DFT results

Calculations on monoclinic Sr$_3$Pt$_4$In$_2$ (C2/m) with r²SCAN (remark: metallic, and in good metals electrons carry most of the heat) yield a Pugh ratio (K/G) of 2.76, a longitudinal sound velocity of 3.39 km s⁻¹, a shear wave velocity of 1.67 km s⁻¹, an average sound velocity of 1.88 km s⁻¹, a Debye temperature of 192 K and a κ$_L$,min of 0.44 W/m·K.
Calculations on monoclinic TbErW$_2$N$_6$ (C2/c) with r²SCAN (remark: 4f levels left out) yield an energy above hull (E$_{hull}$) of 0.0 meV per atom, a theoretical density of 8.72 g/cc and a spin-orbit-corrected formation energy per atom of -1.214 eV/atom.
With r2SCAN+rVV10, we obtain for triclinic SbOF$_3$ (P-1) a 44 component of the elastic stiffness tensor in Voigt notation of 7.7 GPa, a 55 component of the elastic stiffness tensor in Voigt notation of 19.4 GPa, a 66 component of the elastic stiffness tensor in Voigt notation of 10.1 GPa, a 14 component of the elastic stiffness tensor in Voigt notation of 0.2 GPa, a 15 component of the elastic stiffness tensor in Voigt notation of -5.8 GPa and a 16 component of the elastic stiffness tensor in Voigt notation of -2.8 GPa.
With r²SCAN, we obtain for orthorhombic ordered W$_{0.25}$Mo$_{0.75}$B (Imm2) a calculated band gap in the presence of spin-orbit coupling of 0.00 eV.